Simulation summary

YTiPt in P4/nmm was studied in DFT (PBEsol), where its basal-plane resistivity scaling figure of merit (ρ_0λ) equals 11.55 10⁻¹⁶ Ω m², its ρλ along the c-axis equals 15.18 10⁻¹⁶ Ω m², its Poisson's ratio ν_H in the Hill approximation equals 0.364, its longitudinal wave speed c_L in a polycrystal equals 4.244 km s⁻¹, its polycrystalline shear wave velocity equals 1.964 km s⁻¹ and its Debye characteristic temperature from elastic data equals 238.8 K.
HgCd3STe3 in R3m was studied in rev-vdW-DF2, where its volume equals 33.8 Å^3/atom.
RbSeO4 in P-1 (at the lattice parameters of KSeO4) was studied in DFT (r2SCAN), where its lowest zone-center optical phonon frequency (negative if imaginary) equals 36.54 cm^-1.
Sr2SiF8 in C2/m (+3% uniaxial strain along [001], other dimensions held) was studied in hybrid DFT (HSE06), where its computed band gap equals 8.73 eV.
InAl6N7 in R3m (+1% uniaxial strain parallel to [0001]) was studied in HSE12s, where its computed minimum vertical band gap equals 2.525 eV.
Within DFT (r2SCAN), BaNi3Zn2 in P6/mmm is found to have a ρλ along the c-axis of 8.119 10⁻¹⁶ Ω m².
GeSiC2 in R3m (-1% uniaxial strain parallel to [0001]) was studied in GFN1-xTB (tight binding), where its strain energy per atom equals 1.474 meV per atom and its stress along the uniaxial loading direction (positive for tension) equals -3.902 GPa.
RbNa2CuS2 in I4/mmm was studied in DFT (r2SCAN), where its volume equals 27.0 Å^3/atom.
Within SG4, Cu2Ag2In in Cm is found to have a computed band gap of 0.00 eV.
Within hybrid DFT (HSE06), CdHg3STe3 in Amm2 is found to have a computed band gap of 0.19 eV.
ScSb2Se2S2Br in C2/m (-1% uniaxial strain parallel to [010]) was studied in optB88-vdW, where its computed minimum vertical band gap equals 1.429 eV.
Within PET-MAD-S 1.6 (machine-learned potential), In2AlP2Sb in P-3m1 is found to have a volume of 21.4 Å^3/atom.